DFT results

Task: estimate the DFT-r2SCAN result for the (110) surface of MgNbPt2 in P4/mmm (8.1 Å film).
Answer: surface energy 2.08 J/m²

Q: What does DFT-HSE06 give for tetragonal Sn2AuAgSb2 in P-4m2?
A: The shear modulus (Hill average) is 3.58 GPa, the Young's modulus (Hill average) is 10.54 GPa, the energy of mixing from AgSnSb and AuSnSb in the F-43m structure is -0.667 meV/atom, the Poisson's ratio (Hill average) is 0.472, the longitudinal speed of sound in a polycrystal is 2.849 km/s and the transverse speed of sound in a polycrystal is 0.658 km/s.

Q: What does PET-OMAD-S (machine-learned potential) give for the (001) surface of Ti4Nb2Mo in P-1 (6.0 Å film)?
A: The surface energy is 2.05 J/m².

Task: estimate the r²SCAN+SOC result for neutral v_Ba in tetragonal Sn2Al2Ba in P4/nmm (30 atoms/cell).
Answer: density of states within about 0.4 eV of the Fermi level 0.311 states/eV per atom

Task: estimate the DFT-r2SCAN result for orthorhombic Ga3In2Sb5 in F222.
Answer: lattice constant a 3.158 Å, lattice constant b 7.944 Å and lattice constant c 40.05 Å

Task: estimate the DFT-HSE06 result for neutral Si_Ti in tetragonal TiFe4Si3 in P4/mmm (32-atom cell, μi = μi(pure element)) (remark: doubtful: it includes the strain energy of another functional's geometry).
Answer: formation energy 1.62 eV

Q: What does BEEF-vdW give for C_O in cubic Al2Sc6O in Fm-3m (1 out of 4) (remark: doubtful: it includes the strain energy of another functional's geometry)?
A: The substitution energy is 4.19 eV.

Task: estimate the DFT-PBEsol result for tetragonal YbSb2O4Cl in P4/mmm.
Answer: volume 14.9 Å³ per atom

Q: What does r²SCAN+SOC give for Ga substituting for Sc in rock-salt ScS in Fm-3m (1 in 16)?
A: The density of states within about 0.4 eV of the Fermi level is 0.481 states/eV per atom.

Task: estimate the vdW-DF-cx result for tetragonal Ir2Nb2Ca in I4/mmm.
Answer: density of states within about 0.4 eV of the Fermi level 0.534 states/eV per atom

Q: What does r²SCAN+D3(BJ) give for a 2D form of 2H-SnS2 in P-3m1 (N = 2 layers)?
A: The electron effective mass is 0.39 electron masses.

Q: What does AM05 give for Sb substituting for Si (3-fold site) in La2CuSi2 in C2/m (1 in 12)?
A: The density of states within about 0.4 eV of the Fermi level is 0.635 states/eV per atom.